When a Zn atom (neighbours O at 1.89, 1.95 and 1.99 Å; nearest metal Zn at 2.89 Å; 2.05 Å from the defect) at an O vacancy holding one H (charge 0; as H on metal; the missing O was bonded to 1 In, 1 Ga and 1 Zn; nearest metals In at 1.9 Å, Zn at 2.0 Å, Ga at 2.3 Å, In at 2.8 Å and In at 3.5 Å) in amorphous InGaZnO4 is calculated with HSE06 on r2SCAN geometries (remark: not checked against measurements; a learned potential made the glass; it may ionize in a larger cell; the isotropic part lacks core polarization; this form is never the stable one in HSE06), the ⁶⁷Zn Fermi contact coupling constant is 140 MHz, the zinc-67 principal hyperfine parameter A of smallest magnitude is 133 MHz, the intermediate-magnitude principal value of the ⁶⁷Zn hyperfine tensor is 137 MHz and the largest-magnitude principal value of the ⁶⁷Zn hyperfine tensor is 152 MHz.